First-principles data

[r2SCAN ΔSCF on r2SCAN+rVV10 geometries] hydroxylated w-ZnO(0001) with a bridging OH coverage of 5.6 nm⁻², surface O atom (bonded to 2 H and Zn; donating 2 H bonds to F; 0.6 Å above the adsorbate-free surface's top heavy atom) beside reacted NF3 (split into NO (with O from the slab, on O) and 3 × F (on Zn)), at a coverage of 0.92/nm² (remark: its lab check passed, but had no case like this; the slab has an unscreened polarization field; other products may be lower): final-state (screening) part of the O 1s shift (relative to the substrate's own line) = 2.01 eV
[PBEsol ΔSCF on HSE06 geometries] Al2O3/Si(001) stack, O atom (bonded to 3 Al at 1.82 to 2.15 Å; 4.8 Å from the defect's centre; 6.5 Å into the amorphous Al2O3 from the interface) at an O vacancy (charge 0; 3.8 Å into the amorphous Al2O3 from the interface) in a stack (remark: atoms' shifts narrowly missed their lab check; one small model of the interface; includes a wider rearrangement of the stack): final-state (screening) part of the O 1s shift (relative to the same atom without the defect) = -0.21 eV